DFT results

We ran HSE06 on r2SCAN+rVV10 geometries on an isolated TiO2(100) slab of 2 cation planes built from the α-PbO2-like Pbcn phase (indexed on a 4.5 × 5.5 × 4.9 Å cell, bare) (remark: not checked against measurements; these methods wrongly put other TiO2 phases below rutile) and found that its total energy of the uncleaved crystal relative to that of bulk rutile (space group P42/mnm) is -6.7 meV per cation.